1. In5P2As3 (Cm): GGA-PBEsol modulus of rigidity (Hill average) 28.54 GPa, VRH Young's modulus 73.85 GPa, Poisson's ratio from the Hill-averaged bulk and shear moduli 0.294, HV (empirical estimate) 4.310 GPa, longitudinal acoustic velocity (polycrystalline average) 4.299 km/s, transverse sound velocity vt of the polycrystalline aggregate 2.323 km/s